Formula; System; Method; Remark; Transition level above valence band of β-Ga2O3 (+3/+1) [eV]
O vacancy with added H near the interface of amorphous Al2O3 on β-Ga2O3(-201); 1.1 Å into the amorphous Al2O3 from interface 1; TASK; "one site in one model; the passivant doesn't stay bonded at the defect; a nearby site is lower; a lower state of another sort isn't counted; the same calculation in HSE06 missed its lab check"; 1.37